DFT results

compound & system & theory & remark & Gibbs energy rise at 25 °C (between the two points that set ωB97M-V's barrier) [kJ/mol] \\
\hline
H3PO4-assisted Si-O hydrolysis step in aqueous etching of SiO2 (modeled by the SiF3-OSiF3 cluster) & 3 further explicit waters, etchant at 1 mol/L, associative path & B3LYP-D4/C-PCM & this method missed its lab check & 18.5 \\
Si-H bond oxidation by H2O2 together with HF in water, with the Si(SiH3)(OH)2-H cluster representing silicon & 3 further explicit waters, etchant at 1 mol/L, its parts already together, multistep oxidation & B3LYP-D4/C-PCM & this method missed its lab check & 86.5 \\
Si-H bond cleavage in Si(SiH3)3-H (Si cluster model) by aqueous HF & no further explicit waters, etchant at 1 mol/L, direct path with no adduct & B3LYP-D4/C-PCM & this method missed its lab check & 175.1 \\
Si-Si bond oxidation by H2O2 in water (silicon cluster model Si(SiH3)F2-SiH3) & 1 further explicit water, etchant at 1 mol/L, multistep oxidation & B3LYP-D4/C-PCM & this method missed its lab check & 106.4 \\
Si-H bond cleavage in Si(SiH3)3-H (Si cluster model) by aqueous F⁻ & 2 further explicit waters, etchant at 1 mol/L, associative path & B3LYP-D4/C-PCM & this method missed its lab check & 114.8 \\
wet-etch step in which HF in water breaks the Sn-O bond of the SnO2 cluster model Sn(OH)F2-OSn(OH)3 & 3 further explicit waters, etchant at 1 mol/L, a path on which the metal first binds the new group & B3LYP-D4/C-PCM & this method missed its lab check; the metal has fewer neighbors than in many solids, so may react far more easily than its film; the metal may hold too few waters; ωB97M-V's barriers on metals are below measured ones; forms with a further bridge, which can be much lower, were left out & 64.6 \\
cleavage of Ge–O in Ge(GeH3)2(OH)–OGeH3 by OH⁻ (aq.), native Ge oxide cluster model & 3 further explicit waters, etchant at 1 mol/L, associative path & B3LYP-D4/C-PCM & this method missed its lab check & 39.9 \\
neutral hydrolysis of the Si-O bond of Si(CF3)(OH)2-OSiH3 in water (cluster model of a low-k film or silane monolayer) & 3 further explicit waters, in pure water, associative path & B3LYP-D4/C-PCM & this method missed its lab check & 51.8 \\
aqueous cleavage of the Sn-O bond of Sn(CH3)(OH)2-OSn(OH)2CH3 (a cluster model of a tin-oxo resist) by HF2⁻ with NH4⁺ & 3 further explicit waters, etchant at 1 mol/L, its parts already together, a path on which the metal first binds the new group & B3LYP-D4/C-PCM & this method missed its lab check; the metal has fewer neighbors than in many solids, so may react far more easily than its film; the metal may hold too few waters; ωB97M-V's barriers on metals are below measured ones; forms with a further bridge, which can be much lower, were left out & 27.7 \\
the aqueous cleavage of the Si-N bond of Si(OH)3-NHSiH3 (a cluster model of silicon nitride) by HF2⁻ & 4 further explicit waters, etchant at 1 mol/L, associative path & B3LYP-D4/C-PCM & this method missed its lab check; ωB97M-V's Si-N barriers are far below those from measured etch rates & 52.5 \\
the aqueous cleavage of the Si-P bond of SiF3-PH2 (a cluster model of phosphorus-doped silicon) by HF & 3 further explicit waters, etchant at 1 mol/L, associative path & B3LYP-D4/C-PCM & this method missed its lab check & 32.1 \\
aqueous cleavage of the Si-H bond of Si-H at a corner of a ten-atom cage cut from silicon and capped with H, as on a (111) face (a cluster model of silicon) by water (helped by NH3) & 3 further explicit waters, etchant at 1 mol/L, associative path & B3LYP-D4/C-PCM & this method missed its lab check & 133.9 \\
the aqueous cleavage of the Zn-Te bond of Zn(OH)(H2O)2-TeH (a cluster model of ZnTe) by OH⁻ & 3 further explicit waters, etchant at 1 mol/L, hydrolysis & B3LYP-D4/C-PCM & this method missed its lab check; the metal has fewer neighbors than in many solids, so may react far more easily than its film; the metal may hold too few waters; ωB97M-V's barriers on metals are below measured ones & 47.3 \\
aqueous germanium–germanium bond oxidation in the Ge(OH)2F–GeH3 cluster model of Ge with HO2⁻ as the oxidant & 3 further explicit waters, etchant at 1 mol/L, multistep oxidation & B3LYP-D4/C-PCM & this method missed its lab check; ωB97M-V's barriers for Ge and SiGe are far above those from measured etch rates & 62.0 \\
aqueous cleavage of the Sn-O bond of Sn(OH)3-OGa(OH)2(H2O) (a cluster model of an oxide of In, Ga, Zn or Sn, such as IGZO or ITO) by oxalic acid & 3 further explicit waters, etchant at 1 mol/L, a path on which the metal first binds the new group & B3LYP-D4/C-PCM & this method missed its lab check; rough, as its top isn't a saddle; the metal has fewer neighbors than in many solids, so may react far more easily than its film; the metal may hold too few waters; ωB97M-V's barriers on metals are below measured ones; forms with a further bridge, which can be much lower, were left out & 53.9 \\
H3PO4-aided attack of water that breaks the Ge–Ge bond of the Ge cluster model GeH(OH)2-GeH3 in the aqueous phase & 3 further explicit waters, etchant at 1 mol/L, direct path with no adduct & B3LYP-D4/C-PCM & this method missed its lab check; ωB97M-V's barriers for Ge and SiGe are far above those from measured etch rates & 154.7 \\
the aqueous cleavage of the Si-Ge bond of Si(GeH3)(SiH3)(OH)-GeH3 (a cluster model of SiGe) by F⁻ & 3 further explicit waters, etchant at 1 mol/L, associative path & B3LYP-D4/C-PCM & this method missed its lab check; ωB97M-V's barriers for Ge and SiGe are far above those from measured etch rates & 52.0 \\
Si-C scission of SiF3-CH2F by OH⁻ in water, modelling a low-k film before or after plasma exposure & 3 further explicit waters, etchant at 1 mol/L, associative path & B3LYP-D4/C-PCM & this method missed its lab check & 147.6 \\
Si–Ge bond cleavage in SiH(OH)2-GeH3 (SiGe cluster model) by HF2⁻ and NH4⁺ in aqueous solution & 3 further explicit waters, etchant at 1 mol/L, its parts already together, associative path & B3LYP-D4/C-PCM & this method missed its lab check; ωB97M-V's barriers for Ge and SiGe are far above those from measured etch rates & 55.8 \\
the aqueous cleavage of the Ta-N bond of TaO(OH)2-NHTaO(OH)2 (a cluster model of the oxidised surface of a nitride of Ta) by H3PO4 & 3 further explicit waters, etchant at 1 mol/L, a path on which the metal first binds the new group & B3LYP-D4/C-PCM & this method missed its lab check; another path, with a much lower barrier, may be taken instead; rough, as its top isn't a saddle; the metal has fewer neighbors than in many solids, so may react far more easily than its film; the metal may hold too few waters; ωB97M-V's barriers on metals are below measured ones; forms with a further bridge, which can be much lower, were left out & 35.1 \\
Ta–O bond cleavage in TaO(OH)2-OTaO(OH)2 (a cluster model of Ta2O5) by F⁻ in aqueous solution & 6 further explicit waters, etchant at 1 mol/L, a path on which the metal first binds the new group & B3LYP-D4/C-PCM & this method missed its lab check; the metal has fewer neighbors than in many solids, so may react far more easily than its film; the metal may hold too few waters; ωB97M-V's barriers on metals are below measured ones; forms with a further bridge, which can be much lower, were left out & 44.5 \\
aqueous cleavage of the Ge-Si bond of Ge(OH)2-Si on an edge of a ten-atom cage cut from silicon and capped with H, as on a (100) face, with Si elsewhere (a cluster model of SiGe) by HF2⁻ & 3 further explicit waters, etchant at 1 mol/L, associative path & B3LYP-D4/C-PCM & this method missed its lab check; ωB97M-V's barriers for Ge and SiGe are far above those from measured etch rates & 125.0 \\
Si–Ge bond cleavage in SiH(GeH3)2-GeH3 (SiGe cluster model) by OH⁻ and N(CH3)4⁺ in aqueous solution & 3 further explicit waters, etchant at 1 mol/L, its parts already together, associative path & B3LYP-D4/C-PCM & this method missed its lab check; ωB97M-V's barriers for Ge and SiGe are far above those from measured etch rates & 60.5 \\
aqueous-phase oxidation of Ge(SiH3)(OH)2-SiH3 (a model cluster for SiGe) with H2O2 at the Ge-Si bond & 1 further explicit water, etchant at 1 mol/L, multistep oxidation & B3LYP-D4/C-PCM & this method missed its lab check; ωB97M-V's barriers for Ge and SiGe are far above those from measured etch rates & 84.6 \\